First-principles data

Calculations on the reaction Ta(NtBu)(NMe2)3 → Ta(NtBu)(NMe2)2* + NMe2* (Ta(NtBu)(NMe2)3 = (tert-butylimido)tris(dimethylamido)tantalum) at a full inhibitor layer of butanethiol (bound by BuSH → C4H9S* + ½ H2; 5.7 per nm²), less one molecule per cell, on bare Ru(0001) (1.57 nm² cell, gas at 10 Pa) with transition-state theory on rev-vdW-DF2//r²SCAN+rVV10 (remark: not checked against measurements; a structure isn't fully relaxed; from a constrained structure, not a true saddle; the final products' energy is unknown; with estimated vibrations) yield a log10 of the site-normalised net rate (s⁻¹) at 150 °C, parallel reactions not considered of -66.6, a log10 of the site-normalised net rate (s⁻¹) at 250 °C, parallel reactions not considered of -55.2 and a log10 of the site-normalised net rate (s⁻¹) at 350 °C, parallel reactions not considered of -47.4.
With ωB97M-V//r²SCAN+rVV10, we obtain for bis(cyclopentadienyl)nickel adsorbed on amorphous SiO2 with 4.1 OH per nm² (1.45 nm² cell) (remark: not checked against measurements; one patch of a glass that a learned potential made; the slab has a lower form) a molecular adsorption energy (negative if bound) of -0.88 eV.
With transition-state theory on r²SCAN+rVV10, we obtain for the reaction [C6H6N]* + Si(NCO)4 → NCO* + [C6H6N]Si(NCO)3 at a full inhibitor layer of aniline (bound by aniline → C6H6N* + ½ H2; 5.4 per nm²), less one molecule per cell, on bare Cu(111) slab (1.48 nm² slab cell, gas phase at 10 Pa) (remark: not checked against measurements; a higher saddle may lie on the way; a lower path may exist; an inhibitor lifts off the surface, over an unknown barrier; an unconfirmed saddle; its electronic state is in doubt; the true top may be higher; with estimated vibrations) a log10 of the site-normalised net rate (s⁻¹) at 150 °C, parallel reactions not considered of -13.8, a log10 of the site-normalised net rate (s⁻¹) at 250 °C, parallel reactions not considered of -11.6 and a log10 of the site-normalised net rate (s⁻¹) at 350 °C, parallel reactions not considered of -10.0.
With optB88-vdW//r²SCAN+rVV10, we obtain for the reaction MoO2Cl2 → MoO2Cl* + Cl* at a full inhibitor layer of pinacolborane (bound by HBpin → BC6H12O2* + ½ H2; 2.6 per nm²) on bare Mo(110) slab (1.54 nm² of surface per supercell) (remark: not checked against measurements; other bonds change too) a reaction energy with the products still adsorbed, referenced to the separated reactants of -2.92 eV.
With transition-state theory on HSE06-D3(BJ)//r²SCAN+rVV10, we obtain for the reaction [C4H9O3P]H* + HfCl4 → [C4H9O3P]HfCl3* + HCl at a full inhibitor layer of butylphosphonic acid (bound by BuPO3H2 + OH* → PC4H10O3* + H2O; 1.4 per nm²), less one molecule per cell, on amorphous WO$_{3}$ with an OH density of 4.1 nm⁻², as a model of native W oxide (1.46 nm² slab cell, gas phase at 10 Pa) (remark: not checked against measurements; one patch of a glass that a learned potential made; with estimated vibrations) a log10 of the site-normalised net rate (s⁻¹) at 150 °C, parallel reactions not considered of 4.2, a log10 of the site-normalised net rate (s⁻¹) at 250 °C, parallel reactions not considered of 4.1 and a log10 of the site-normalised net rate (s⁻¹) at 350 °C, parallel reactions not considered of 4.1.
With r²SCAN+rVV10, we obtain for the reaction Hf(MeCp)2Me(OMe) → Hf(MeCp)2(OMe)* + Me* (Hf(MeCp)2Me(OMe) = methoxo(methyl)bis(methylcyclopentadienyl)hafnium) on bare (001) face of TiSi$_{2}$ in the C54 structure (Strukturbericht notation) (1.57 nm² of surface per supercell) (remark: this method missed its lab check on barriers; a lower, reacted state exists; the saddle may be that of another motion; the slab has a lower form) an activation barrier from the adsorbed state of 0.32 eV.
Calculations on the reaction Si3H8 → SiH(SiH3)2* + H* (opening one of the surface's Si-Si bonds) on Si(110) at 1 ML H coverage (one H on every top-layer Si) (1.25 nm² of surface per supercell) with rev-vdW-DF2//r²SCAN+rVV10 (remark: not checked against measurements) yield a reaction energy with the products still adsorbed, referenced to the separated reactants of 0.67 eV.
With r²SCAN+rVV10, we obtain for the reaction MoO2Cl2 → MoO2Cl* + Cl* at a full inhibitor layer of 3-hexyne (bound by hexyne + H* → C6H11*; 2.8 per nm²) on wurtzite CoO(0001) with 5.7 bridging OH per nm² (a model of native cobalt oxide) (1.40 nm² of surface per supercell) (remark: not checked against measurements; other bonds change too) a reaction energy with the products still adsorbed, referenced to the separated reactants of -1.25 eV.
Calculations on an inhibitor layer of octylphosphonic acid (bound by OctPO3H2 + NH2* → PC8H18O3* + NH3) on amorphous Si$_{3}$N$_{4}$ with surface densities of 4.3 NH$_{2}$ and 4.3 NH per nm² (1.16 nm² of surface per supercell) with ωB97M-V//r²SCAN+rVV10 (remark: r2SCAN+rVV10 missed its lab check on layers' densities and losses; one patch of a glass that a learned potential made; the slab has a lower form) yield a saturation coverage, until sites run out or further molecules gain over 0.9 eV less than the first of 4.3 molecules per nm².
With optB88-vdW//r²SCAN+rVV10, we obtain for the reaction [C6H6N]* + MoO2Cl2 → Cl* + [C6H6N]MoO2Cl at a full inhibitor layer of aniline (bound by aniline → C6H6N* + ½ H2; 3.5 per nm²) on tungsten (110) surface with an ordered (2×1) oxygen adlayer in three-fold hollows at half-monolayer coverage (1.70 nm² of surface per supercell) (remark: not checked against measurements) a reaction energy with the products still adsorbed, referenced to the separated reactants of 0.06 eV and a net reaction energy with reactants and products at infinite separation of 0.84 eV.
Calculations on the reaction Ru(tmm)(CO)3 → Ru(tmm)(CO)2* + CO* (Ru(tmm)(CO)3 = tricarbonyl(trimethylenemethane)ruthenium) at a full inhibitor layer of pyridine (bound by pyridine → C5H4N* + ½ H2; 4.2 per nm²) on bare Pt(111) slab (1.67 nm² of surface per supercell) with r²SCAN+rVV10 (remark: not checked against measurements) yield a reaction energy with the products still adsorbed, referenced to the separated reactants of -0.57 eV.
Calculations on the reaction C4H12NSi* → CH3* + C3H9NSi* at a full inhibitor layer of (dimethylamino)trimethylsilane (bound by SiMe3(NMe2) → SiC4H12N* + CH3*; 1.1 per nm²) on bare W-terminated WC(0001) (0.88 nm² of surface per supercell) with r²SCAN+rVV10 yield a Si–C separation at the saddle point for the bond that breaks of 2.48 Å, a lower limit of the transition-state imaginary frequency of 255 1/cm and a ZPE correction to E$_{a}$ of -0.04 eV.
With ωB97M-V//r²SCAN+rVV10, we obtain for the reaction HfCl4 → HfCl3* + Cl* at a full inhibitor layer of 1,2-ethanedithiol (bound by ethanedithiol + OH* → C2H5S2* + H2O; 3.3 per nm²), less one molecule per cell, on amorphous HfO$_{2}$ surface with an OH density of 6.7 nm⁻² (1.19 nm² of surface per supercell) (remark: not checked against measurements; one patch of a glass that a learned potential made; the inhibitors move aside, over an unknown barrier) a reaction energy with the products still adsorbed, referenced to the separated reactants of -1.69 eV.
With transition-state theory on optB88-vdW//r²SCAN+rVV10, we obtain for ZrCl4 adsorbed on a full inhibitor layer of aniline (bound by aniline → C6H6N* + ½ H2; 4.5 per nm²), less one molecule per cell, on bare TiN(100) slab (1.78 nm² slab cell, gas phase at 10 Pa) (remark: not checked against measurements; its electronic state is in doubt; with estimated vibrations) a base-10 logarithm of the equilibrium fractional coverage of the intact adsorbate at 250 °C, without reactions of -0.8.
Calculations on tetrakis(tert-butoxo)hafnium adsorbed on hydrogen-terminated 4H-SiC(0001) surface with one H bonded to each topmost Si (1.56 nm² of surface per supercell) with optB88-vdW//r²SCAN+rVV10 (remark: not checked against measurements; on the hexagonally stacked one of this polytype's two terraces) yield a molecular adsorption energy (negative if bound) of -0.97 eV.
Calculations on the reaction O-H* + MoOCl4 → O-MoOCl3* + HCl on amorphous InGaZnO$_{4}$ surface with an OH density of 6.9 nm⁻² (1.16 nm² of surface per supercell) with rev-vdW-DF2//r²SCAN+rVV10 (remark: r2SCAN+rVV10 missed its lab check on barriers; a higher saddle may lie on the way; an unconfirmed saddle; one patch of a glass that a learned potential made; the slab has a lower form) yield a TS energy relative to separated reactants of -0.54 eV.